First-principles data

Q: What does r2SCAN+rVV10 give for InAsS3 [No. 62]?
A: The electron effective mass me* along the b direction is 0.18 m0, the electron m* (∥ c) is 1.7 m0 and the electron effective mass along [100] is 2.4 m0.

Task: estimate the r2SCAN meta-GGA result for SrGa2Si2 [I4/mmm].
Answer: ΔHf -0.3 eV atom⁻¹

Q: What does r2SCAN meta-GGA give for Pt2AgB [Cmcm]?
A: The ε2 at 0.5 eV excluding the intraband (Drude) term is 26, the ε2 at 0.75 eV excluding the intraband (Drude) term is 28, the ε2 at 1 eV excluding the intraband (Drude) term is 24, the ε2 at 1.25 eV excluding the intraband (Drude) term is 31, the ε2 at 1.5 eV excluding the intraband (Drude) term is 25 and the ε2 at 2 eV excluding the intraband (Drude) term is 22.

Task: estimate the HSE06 hybrid DFT result for MgPtAu2 [P4/mmm].
Answer: calculated band gap 0.0 eV

Q: What does r2SCAN meta-GGA give for Mg2InSn [P4/mmm]?
A: The spectral width of the indefinite-permittivity range is 0.00 eV and the average interband ε₂ between 800 and 2500 nm is 24.

Q: What does r2SCAN+rVV10 give for TlI-type TlBr?
A: The elastic shear modulus is 8.4 GPa, the Young modulus is 22.4 GPa, the Poisson ratio is 0.33, the calculated density is 7.22 g/cm^3, the B is 22.3 GPa and the elastic anisotropy (universal index) is 3.2.
Experiment gives TlBr (CsCl type, Pm-3m) a density of 7.453 g/cm³ (powder, 301 K, X-ray diffraction). Experiment gives TlBr (Pm-3m) a shear modulus of 8.8 GPa, a Young's modulus of 24 GPa, a Poisson's ratio of 0.32 and a bulk modulus of 22.4 GPa.

Q: What does r2SCAN meta-GGA give for LaInGa [No. 156]?
A: The 5d-projected electron count per La site in the occupied bands is 2.0, the normalized first moment of the occupied La 5d projected density of states about EF is -1.68 eV, the 4f-projected electron count per La site in the occupied bands is 0.1, the normalized first moment of the occupied La 4f projected density of states about EF is -1.30 eV, the 5s-projected electron count per In site in the occupied bands is 1.0 and the normalized first moment of the occupied In 5s projected density of states about EF is -5.98 eV.

Q: What does r2SCAN meta-GGA give for Mg7IrPt2 [No. 156]?
A: The 5d-projected electron count per Ir site in the occupied bands is 8.9, the normalized first moment of the occupied Ir 5d projected density of states about EF is -2.21 eV, the 5d-projected electron count per Pt site in the occupied bands is 9.6 and the normalized first moment of the occupied Pt 5d projected density of states about EF is -3.34 eV.

Q: What does r2SCAN shifted to the HSE06 gap give for ZnInGaSeS3 [P1]?
A: The direct optical absorption onset E_onset at 1 μm⁻¹ is 2.83 eV, the calculated E_onset − Eg is 0.07 eV, the direct optical absorption onset E_onset at 10 μm⁻¹ is 3.72 eV, the direct absorption coefficient at 589 nm is 0.00 per μm and the ideal PCE at 0.5 μm absorber thickness (direct transitions only) is 6.7 %.

Task: estimate the r2SCAN meta-GGA result for TaFeIr2 [No. 123].
Answer: average QTAIM charge of Ta 1.63 e, average QTAIM charge of Fe 0.45 e and average QTAIM charge of Ir -1.04 e

Task: estimate the r2SCAN+rVV10 result for C15H12CuIN2O [No. 2].
Answer: 2p-projected electron count per N site in the occupied bands 3.1, VBM-referenced center of mass of the occupied N 2p partial DOS -6.19 eV, 1s-projected electron count per H site in the occupied bands 0.7, VBM-referenced center of mass of the occupied H 1s partial DOS -6.77 eV, 3d-projected electron count per Cu site in the occupied bands 9.7 and VBM-referenced center of mass of the occupied Cu 3d partial DOS -1.43 eV

Q: What does r2SCAN meta-GGA give for Ni3Pd2Se8 [No. 12]?
A: The volume per atom is 19 Å^3/atom.

Task: estimate the r2SCAN meta-GGA result for Y4CuIn [No. 11].
Answer: ε2 at 3 eV excluding the intraband (Drude) term 9.3 and ε2 at 5 eV excluding the intraband (Drude) term 6.6

Q: What does r2SCAN meta-GGA give for Ra4ZrRu3O12 [R-3m]?
A: The volume per atom is 15 Å^3/atom.

Task: estimate the r2SCAN meta-GGA result for Mg2ZrZn [Pmmm].
Answer: minimum Mg–Mg interatomic distance 2.95 angstrom and shortest Zr–Zn distance 2.95 angstrom

Q: What does r2SCAN+rVV10 shifted to the HSE06 gap give for ZrSeS [No. 31]?
A: The calculated E_onset − Eg is 0.21 eV, the direct optical absorption onset E_onset at 10 μm⁻¹ is 2.11 eV, the direct absorption coefficient at 589 nm is 9.9 per μm and the ideal PCE at 0.5 μm absorber thickness (direct transitions only) is 25.6 %.

Task: estimate the r2SCAN+rVV10 result for K2PaI2Br4 [C2/m].
Answer: Pa local moment 0.97 μ_B

Q: What does r2SCAN+rVV10 shifted to the HSE06 gap give for C12H13F3N2O5 [No. 1]?
A: The long-wavelength refractive index is 1.76, the ε_inf is 3.11, the n at 589 nm is 1.86, the optical birefringence (λ → ∞) is 0.400, the Δn(589 nm) is 0.528 and the Vd is 8.5.

Task: estimate the r2SCAN shifted to the HSE06 gap result for hilgardite-3A (Ca2B5O9Cl·H2O).
Answer: long-wavelength refractive index 1.64, ε_inf 2.69, n at 589 nm 1.65, optical birefringence (λ → ∞) 0.033, Δn(589 nm) 0.034 and Vd 74
Measurements on Ca2B5O8(OH)2Cl (hilgardite, triclinic, P1) find a refractive index of 1.636 (single crystal, at 589 nm).

Q: What does r2SCAN meta-GGA give for YNi2Sn2 [No. 129]?
A: The shortest Ni–Sn distance is 2.46 angstrom and the shortest Y–Ni distance is 3.23 angstrom.

Q: What does r2SCAN meta-GGA give for Y4SiN3 [No. 194]?
A: The ρλ product along the least favorable axis is 150 ×10⁻¹⁶ Ω m².

Task: estimate the r2SCAN shifted to the HSE06 gap+SOC result for BiCu5S4 [No. 59].
Answer: refractive index at 589 nm for light polarized along a 3.38, refractive index along the b axis at 589 nm 2.77 and refractive index n in the crystallographic c direction at λ = 589 nm 3.41

Q: What does r2SCAN meta-GGA give for CoNi5 [No. 12]?
A: The minimum Co–Co interatomic distance is 2.45 angstrom and the minimum Ni–Ni interatomic distance is 2.45 angstrom.

Q: What does r2SCAN meta-GGA give for HfTiTaNb [No. 99]?
A: The mean atoms-in-molecules (AIM) basin volume for Hf is 19.6 Å^3, the mean atoms-in-molecules (AIM) basin volume for Ti is 14.5 Å^3, the mean atoms-in-molecules (AIM) basin volume for Ta is 22.0 Å^3 and the mean atoms-in-molecules (AIM) basin volume for Nb is 20.1 Å^3.